{"compound": "lithium tin arsenide (LiSn₂As₂)", "system": "(112̄0) thin film, around 8 angstroms thick, outermost tin swapped out for zinc", "method": "PBE", "electron affinity [eV]": 4.32}
{"compound": "ZnN₂O₆", "space_group": "Pa3̄", "system": "Ga replacing Zn (Ga_{Zn}), 1 in every 4 substituted", "method": "revPBE", "total magnetic moment per cell [Bohr magnetons]": 1, "maximum atom-resolved spin moment [Bohr magnetons]": 0.045}